Simulation summary

Compound, Space group, System, Functional, Remark, Result
"bare, unpassivated (001) surface of the monoclinic polymorph of HfO2", -, "Al atom (bonded to 3 C, and to O of the surface) of intact adsorbed AlEt3, surface concentration Γ = 0.95 nm⁻²", PBEsol ΔSCF on r2SCAN+rVV10 geometries, "not checked against measurements; the surface is metastable, as it has a lower form; at best metastable, as a reacted form is lower", Al 2p3/2 CLS (reference: Al coordinated to 3 C in a free Et3Al molecule) -0.91 eV
InP, P6_3mc, "wurtzite phase, under uniaxial tensile stress in the [2-1-10] direction", r2SCAN, on a k-mesh that may miss the band edges, computed band gap at 27.5% tensile strain 0.00 eV; computed band gap at 28.1% tensile strain 0.00 eV
sinoite (Si2N2O), -, "pair made of boron on the silicon site and antisite oxygen on the nitrogen sublattice, lowest-energy structure taken separately for each charge", DD-r2SCAN, the supercell may bias an open shell's anisotropy; not checked against measurements, "lowest principal elastic dipole moment at charge +1 and E_F = E_v (positive sign: defect expands the lattice) -14.5 eV; P_2 (principal elastic dipole components ordered P_1 ≤ P_2 ≤ P_3, positive = expansive), q = +1, E_F = E_VBM -8.9 eV; largest principal elastic dipole component, q = +1, Fermi level referenced to and set at the VBM (positive sign for lattice dilation) 0.4 eV"
amorphous In-Zn oxide (In:Zn = 1:5), -, "O atom (bonded to 1 In and 3 Zn; 3.01 Å from the defect) at an O vacancy (charge 0; the missing O was bonded to 2 In and 2 Zn; nearest metals In at 1.5 Å, Zn at 2.0 Å, In at 2.5 Å, Zn at 2.5 Å and Zn at 3.3 Å)", LAK on r2SCAN geometries, such values missed their lab check; a learned potential made the glass; includes a lasting rearrangement of the glass, ¹⁷O quadrupole coupling C_Q (eQV_zz/h) -2.07 MHz